r2SCAN gives Be₂GeO₄ (space group Pc) an energy above the lowest-energy combination of other phases of 60 meV per atom.